CoNiSi4 in P4/mmm, tetragonal
functional: GGA-PBEsol
ρ(300 K) for 8 nm × 8 nm wire: 24.6 micro-ohm cm

CaCu2Ge2 in I4/mmm
functional: GGA-PBEsol
ρ(300 K) for 8 nm × 8 nm wire: 15.7 micro-ohm cm

CaRuB4 in Cmmm
functional: GGA-PBEsol
ρ(300 K) for 8 nm × 8 nm wire: 30.3 micro-ohm cm

SrIr3B2 in P6/mmm, hexagonal
functional: GGA-PBEsol
ρ(300 K) for 8 nm × 8 nm wire: 34.6 micro-ohm cm

LiMgCuBe3 in R3m, rhombohedral
functional: GGA-PBEsol
ρ(300 K) for 8 nm × 8 nm wire: 20.6 micro-ohm cm

MgCu2-type CeOs2
functional: GGA-PBEsol
ρ(300 K) for 8 nm × 8 nm wire: 133.3 micro-ohm cm

ThRh3B in Pm-3m, cubic
functional: GGA-PBEsol
ρ(300 K) for 8 nm × 8 nm wire: 95.2 micro-ohm cm

TaIn5S2 in P-6m2, hexagonal
functional: GGA-PBEsol
ρ(300 K) for 8 nm × 8 nm wire: 26.0 micro-ohm cm

LiPdH in P4/mmm, tetragonal
functional: GGA-PBEsol
ρ(300 K) for 8 nm × 8 nm wire: 7.9 micro-ohm cm

LiPt3Sn2 in P6/mmm
functional: GGA-PBEsol
ρ(300 K) for 8 nm × 8 nm wire: 8.2 micro-ohm cm

TiV4B4P3 in P-6m2, hexagonal
functional: GGA-PBEsol
ρ(300 K) for 8 nm × 8 nm wire: 33.1 micro-ohm cm

thorium monosulfide (ThS) in Fm-3m, cubic
functional: GGA-PBEsol
ρ(300 K) for 8 nm × 8 nm wire: 16.3 micro-ohm cm

NbPdAu in Imm2, orthorhombic
functional: GGA-PBEsol
ρ(300 K) for 8 nm × 8 nm wire: 19.0 micro-ohm cm

Na2AlSi in P4/nmm, tetragonal
functional: GGA-PBEsol
ρ(300 K) for 8 nm × 8 nm wire: 35.0 micro-ohm cm

CaSn3 in Pm-3m, cubic
functional: GGA-PBEsol
ρ(300 K) for 8 nm × 8 nm wire: 44.1 micro-ohm cm

Na2Tl in Cmcm, orthorhombic
functional: GGA-PBEsol
ρ(300 K) for 8 nm × 8 nm wire: 37.5 micro-ohm cm